Calculated properties

According to r2SCAN, AuSr2Ge (#11) has a K_0 of 41 GPa.
At the r2SCAN level, BiNiTe (Pmn21) shows a K_0 of 80 GPa.
According to r2SCAN, Al3Nb12Ta (#47) has a K_0 of 170 GPa.
At the r2SCAN+U level, Sr7LaFe8O24 (Pm-3m) shows a K_0 of 169 GPa.
According to r2SCAN, ZnCeAsN (#166) has a K_0 of 94 GPa.
According to r2SCAN, α-CsSO2F (Pnma) has a K_0 of 16 GPa.
According to r2SCAN+rVV10, Cd2CP2O6Cl2·5H2O (#2) has a K_0 of 29 GPa.
According to r2SCAN, PtPdV2 (#65) has a K_0 of 192 GPa.
According to r2SCAN+rVV10, C14H13NO6Zn (#2) has a K_0 of 27 GPa.
At the r2SCAN level, Mn17Si2C4 (#11) shows a K_0 of 116 GPa.
According to r2SCAN, Zr2HfCa3N6 (#12) has a K_0 of 177 GPa.
According to r2SCAN, Ga2ZnNb (#119) has a K_0 of 133 GPa.